{"compound": "the gas-phase reaction MoEt4 → MoHEt3 + C2H4", "method": "CCSD(T)//PBE0-D3(BJ)", "remark": "not checked against measurements", "activation enthalpy at 298 K (one step) [kJ/mol]": 124.3}
{"compound": "the gas-phase reaction SiH3(OEt) → SiH4 + MeCHO", "method": "ωB97M-V//PBE0-D3(BJ)", "remark": "not checked against measurements", "activation enthalpy at 298 K (one step) [kJ/mol]": 290.3, "Gibbs energy of activation at 298 K and 1 bar (one step) [kJ/mol]": 292, "Gibbs energy of activation at 500 K and 1 bar (one step) [kJ/mol]": 292, "Gibbs energy of activation at 700 K and 1 bar (one step) [kJ/mol]": 292}
{"compound": "protolytic ligand substitution of MoCl4(g) with CH3CH(CH3)OH(g) that produces Mo(CH3CH(CH3)O)Cl3(g) and releases HCl(g)", "method": "PBE0-D3(BJ)//ωB97X-D3(BJ)", "remark": "the same calculation in ωB97M-V missed its lab check on activation energies; the saddle lies below the separated products", "activation enthalpy at 298 K (from separated reactants, triplet path) [kJ/mol]": -15.4}
{"compound": "ligand-exchange pathway from BCl3 + Zn(C2H5)2 to BCl2CH2CH3 + Zn(C2H5)Cl in the gas phase", "method": "PW6B95-D3(BJ)//ωB97X-D3(BJ)", "remark": "not checked against measurements", "activation enthalpy at 298 K (from separated reactants, singlet path) [kJ/mol]": 10.5}
{"compound": "gas-phase reaction SnMe3(NiPr2) → SnMe3(NHiPr) + propene", "method": "CCSD(T)//PBE0-D3(BJ)", "remark": "not checked against measurements", "activation enthalpy at 298 K (one step) [kJ/mol]": 250.3}
{"compound": "the gas-phase abstraction Pt(MeCp)(CH3)3 + NH2 → Pt(MeCp)(CH2)(CH3)2 + NH3", "method": "PBE0-D3(BJ)//ωB97X-D3(BJ)", "remark": "the same calculation in ωB97M-V missed its lab check on activation energies", "activation enthalpy at 298 K (from separated reactants, doublet path) [kJ/mol]": 3.0}
{"compound": "ligand-exchange pathway from WCl6 + Si2H6 to WHCl5 + SiH3SiH2Cl in the gas phase", "method": "PBE0-D3(BJ)//ωB97X-D3(BJ)", "remark": "not checked against measurements; part of the path wasn't followed, so the barrier may be higher", "activation enthalpy at 298 K (from separated reactants, singlet path) [kJ/mol]": 79.9}
{"compound": "gas-phase reaction cyclo[CH2CH2CH2CHCH] → CpH + H2", "method": "CCSD(T)//PBE0-D3(BJ)", "remark": "the same calculation in ωB97M-V missed its lab check on main-group barriers", "activation enthalpy at 298 K (one step) [kJ/mol]": 243.8}
{"compound": "the gas-phase reaction Al(CH3CH(CH2)CH3)I2 → AlHI2 + CH3C(CH2)CH3", "method": "ωB97M(2)//PBE0-D3(BJ)", "remark": "the same calculation in ωB97M-V missed its lab check on main-group barriers; the saddle lies below the separated products", "activation enthalpy at 298 K (one step) [kJ/mol]": 113.7}
{"compound": "gas-phase reaction Al(C2H5)I2 → AlHI2 + C2H4", "method": "ωB97M(2)//PBE0-D3(BJ)", "remark": "the same calculation in ωB97M-V missed its lab check on main-group barriers", "activation enthalpy at 298 K (one step) [kJ/mol]": 151.3}
{"compound": "gas-phase reaction La(NEtMe)3 + NH3 → La(NH2)(NEtMe)2 + HNEtMe", "method": "ωB97M(2)//PBE0-D3(BJ)", "remark": "not checked against measurements; the saddle lies below the separated products; the reactants first form a complex; the barrier from the reactants' complex may be much higher", "activation enthalpy at 298 K (one step, from separated reactants) [kJ/mol]": -37.8}
{"compound": "the gas-phase reaction Al(dmap)(CH3)2 → Al(CH3N(CH3)CHCH(CH3)O)(CH3) + CH4", "system": "dmap: 1-dimethylamino-2-propoxide", "method": "RPBE//PBE0-D3(BJ)", "remark": "the same calculation in ωB97M-V missed its lab check on main-group barriers", "activation enthalpy at 298 K (one step) [kJ/mol]": 234.4}
{"compound": "gas-phase reaction Bi(OiPr)3 → BiH(OiPr)2 + Me2CO", "method": "r2SCAN-D4//PBE0-D3(BJ)", "remark": "not checked against measurements", "activation enthalpy at 298 K (one step) [kJ/mol]": 129.9}
{"compound": "the gas-phase reaction Al(C2H5)2(EtCp) → Al(cyclo[C(CH2CH2)CHCHCHCH])(C2H5) + C2H6", "method": "ωB97M-V//PBE0-D3(BJ)", "remark": "this method missed its lab check on main-group barriers", "activation enthalpy at 298 K (one step) [kJ/mol]": 209.3}
{"compound": "gas-phase reaction Co(tmeda)Cl2 → Co(CH3N(CH2)CH2CH2N(CH3)CH3)Cl + HCl", "system": "tmeda: tetramethylethylenediamine", "method": "r2SCAN-D4//ωB97M-V", "remark": "the same calculation in ωB97M-V missed its lab check on main-group barriers; the saddle lies below the separated products; a bond opens before this saddle, over an unknown barrier", "activation enthalpy at 298 K (one step) [kJ/mol]": 210.9}
{"compound": "gas-phase reaction Ru(hfac)2 + H2O → Ru(OH)(hfac) + Hhfac", "system": "hfac: hexafluoroacetylacetonato", "method": "PBE0-D3(BJ)", "remark": "not checked against measurements; the saddle lies below the separated products; a lower saddle may have been missed; the barrier from the reactants' complex may be much higher", "activation enthalpy at 298 K (one step, from separated reactants) [kJ/mol]": 121.8, "activation entropy at 298 K and 1 bar (one step, from separated reactants) [J/(mol K)]": -152}
{"compound": "gas-phase reaction Ir(C5Me5)(CO)2 + H2 → IrH(CO)2 + C5Me5H", "method": "CCSD(T)//PBE0-D3(BJ)", "remark": "not checked against measurements; the saddle lies below the separated products; oxidative addition wasn't searched", "activation enthalpy at 298 K (one step, from separated reactants) [kJ/mol]": 163.3}
{"compound": "bimolecular gas-phase abstraction step SiH3 + BBr3 → SiH3Br + BBr2", "method": "ωB97M-V//ωB97X-D3(BJ)", "remark": "this method missed its lab check on activation energies; the saddle lies below the separated products", "activation enthalpy at 298 K (from separated reactants, doublet path) [kJ/mol]": 28.2}
{"compound": "gas-phase reaction Al(CH2CHCH2)(N(CH3)2)2 → Al(N(CH3)2) + CH3N(CH3)CH2CHCH2", "method": "optB88-vdW//PBE0-D3(BJ)", "remark": "the same calculation in ωB97M-V missed its lab check on main-group barriers; the saddle lies below the separated products", "activation enthalpy at 298 K (one step) [kJ/mol]": 156.1}
{"compound": "gas-phase ligand exchange Ir(MeCp)(cod) + Al(CH3)3 → Ir(CH3)(cod) + Al(MeCp)(CH3)2", "system": "cod: 1,5-cyclooctadiene", "method": "PBE0-D3(BJ)//ωB97X-D3(BJ)", "remark": "not checked against measurements; the saddle lies below the separated products; part of the path wasn't followed, so the barrier may be higher", "activation enthalpy at 298 K (from separated reactants, singlet path) [kJ/mol]": 30.4}
{"compound": "gas-phase reaction SiHCl3 + CH3CH(CH3)OH → SiHCl2OCH(CH3)2 + HCl", "method": "ωB97M-V//ωB97X-D3(BJ)", "remark": "this method missed its lab check on activation energies", "activation enthalpy at 298 K (from separated reactants, singlet path) [kJ/mol]": 36.7}
{"compound": "bimolecular gas-phase abstraction step CH3 + NbI5 → CH3I + NbI4", "method": "ωB97M-V//ωB97X-D3(BJ)", "remark": "this method missed its lab check on activation energies", "activation enthalpy at 298 K (from separated reactants, doublet path) [kJ/mol]": -1.0}
{"compound": "gas-phase oxidative addition RhCp + H2O → RhHCp(OH)", "method": "ωB97M-V//ωB97X-D3(BJ)", "remark": "this method missed its lab check on activation energies", "activation enthalpy at 298 K (from separated reactants, singlet path) [kJ/mol]": 38.8}
{"compound": "vapor-phase oxidative addition (OA) step RhCl(PF3)2 + CH4 → RhH(CH3)Cl(PF3)2", "method": "ωB97M-V//ωB97X-D3(BJ)", "remark": "this method missed its lab check on activation energies; part of the path wasn't followed, so the barrier may be higher", "activation enthalpy at 298 K (from separated reactants, singlet path) [kJ/mol]": 53.3}
{"compound": "gas-phase reaction ReF6 + NH3 → ReF5(NH2) + HF", "method": "ωB97M(2)//PBE0-D3(BJ)", "remark": "not checked against measurements; spin-orbit coupling is treated only roughly; the barrier from the reactants' complex may be much higher", "activation enthalpy at 298 K (one step, from separated reactants) [kJ/mol]": 67.4}
{"compound": "gas-phase oxidative addition MoCp2 + NH3 → MoH(NH2)Cp2", "method": "PBE0-D3(BJ)//ωB97X-D3(BJ)", "remark": "the same calculation in ωB97M-V missed its lab check on activation energies", "activation enthalpy at 298 K (from separated reactants, singlet path) [kJ/mol]": 62.5}
{"compound": "gas-phase reaction AlH3 + H2O → AlH2(OH) + H2", "method": "CCSD(T)//PBE0-D3(BJ)", "remark": "not checked against measurements; the reactants first form a complex; the barrier from the reactants' complex may be much higher", "activation enthalpy at 298 K (one step, from separated reactants) [kJ/mol]": -19.3}
{"compound": "gas-phase addition of N2H4 to MoO2Br2 to form MoO(NH2NH)(OH)Br2", "method": "ωB97M-V//ωB97X-D3(BJ)", "remark": "not checked against measurements", "activation enthalpy at 298 K (from separated reactants, singlet path) [kJ/mol]": 59.7}
{"compound": "bimolecular gas-phase abstraction step CH3 + TaBr5 → CH3Br + TaBr4", "method": "ωB97M-V//ωB97X-D3(BJ)", "remark": "this method missed its lab check on activation energies; strong spin-orbit coupling is left out", "activation enthalpy at 298 K (from separated reactants, doublet path) [kJ/mol]": 25.7}
{"compound": "gas-phase protolysis Ir(MeCp)(chd) + HI → Ir(chd)I + MeCpH", "system": "MeCpH: 1-methylcyclopentadiene, chd: 1,3-cyclohexadiene", "method": "PW6B95-D3(BJ)//ωB97X-D3(BJ)", "remark": "the same calculation in ωB97M-V missed its lab check on activation energies; the saddle lies below the separated products", "activation enthalpy at 298 K (from separated reactants, singlet path) [kJ/mol]": 74.9}
{"compound": "gas-phase reaction Si3H8 + HF → SiH2(SiH3)F + SiH4", "method": "ωB97M(2)//PBE0-D3(BJ)", "remark": "not checked against measurements; the barrier from the reactants' complex may be much higher", "activation enthalpy at 298 K (one step, from separated reactants) [kJ/mol]": 151.7}
{"compound": "ligand-exchange pathway from GeCl4 + Al(CH3)3 to GeCl3CH3 + Al(CH3)2Cl in the gas phase", "method": "PBE0-D3(BJ)//ωB97X-D3(BJ)", "remark": "not checked against measurements", "activation enthalpy at 298 K (from separated reactants, singlet path) [kJ/mol]": 38.3}